In the lab, RuAsS (arsenopyrite type, P21/c) shows an optical gap of 1.2 eV (298 K, approximate, diffuse reflectance). According to GW (G0W0 from PBE), RuAsS in P21 has a calculated electronic band gap of 1.50 eV.
According to r2SCANh, Tl<sub>2</sub>InWO<sub>3</sub>F<sub>3</sub> in R3 has a median energy of optical transitions of 7.026 eV.
According to SCAN, A15 Nb<sub>3</sub>Pt has a DOS within ~0.4 eV of E<sub>F</sub> of 1.052 states/eV per atom.
At the DFT-r2SCAN level, the (110) surface of Zr6N5 in C2/m (4.6 Å film) shows a work function φ of 3.42 eV.
At the DFT-PBEsol level, intermetallic Hf<sub>4</sub>Zr<sub>8</sub>Ag<sub>3</sub>Au in I4/mmm shows a V/N of 20.6 Å³ per atom.
At the DFT-HSE06 level, intermetallic Pd<sub>3</sub>Ni<sub>7</sub> in C2/m shows a DOS within ~0.2 eV of E<sub>F</sub> of 0.285 states/eV per atom, an electron spin polarization in an energy window around E<sub>F</sub> of -31.65 % and a highest spin magnetic moment among all atomic sites of 1.176 Bohr magnetons.
According to PET-OMat-S (machine-learned potential), PtCu5Ni in P1 has a V/N of 12.3 Å³ per atom.
At the HSEsol level, the (110) surface of Ti4IrAu in P4/mmm (6.4 Å film) shows a DOS within ~0.2 eV of E<sub>F</sub> of 0.662 states/eV per atom.
At the DFT-r2SCAN level, the neutral O<sub>i</sub> defect in indium gallium phosphide (In<sub>2</sub>GaP<sub>3</sub>) in Pmn2<sub>1</sub> (supercell of 24 atoms) shows a maximum host-atom displacement Δr<sub>max</sub> of 0.478 Å.
According to DFT-HSE06, Cr3Si-type Mo<sub>3</sub>Sn has a DOS within ~0.4 eV of E<sub>F</sub> of 0.454 states/eV per atom.
At the DFT-HSE06 level, intermetallic RhPt<sub>5</sub> in Cmmm (remark: doubtful: it includes the strain energy of another functional's geometry) shows a formation energy of 0.00 eV/atom.
At the DFT-PBEsol level, the (010) surface plane of intermetallic Pd<sub>5</sub>Au<sub>2</sub>Zn<sub>2</sub> in C2/m (6.0 Å thick film) shows a calculated electronic band gap of 0.00 eV.